DFT results

GeAsS (space group Pnna, No. 52), N substitutional on S (NS); DFT-HSE06; transition level ε(0/−1) measured from the VBM 0.96 eV; transition level ε(0/−1) measured down from the CBM 1.63 eV
Ga2AlN3 (space group Imm2), Ga vacancy; r²SCAN with HSE06 band edges; zero-phonon transition energy for electron capture by the q = 0 defect 1.93 eV; relaxation energy for electron capture in charge state 0 0.34 eV; mean phonon energy ħω for electron capture at q = 0 65 meV; lower limit on the Huang–Rhys factor for electron capture by a center of charge 0 5.3; classical CC-diagram barrier to nonradiative electron trapping by a defect of charge 0 1.82 eV; PL peak position for radiative electron capture by the 0 charge state 1.58 eV